CaYIrO6 (space group P-31c) / r2SCAN meta-GGA / N(E_F) with SOC 0.39 per eV per atom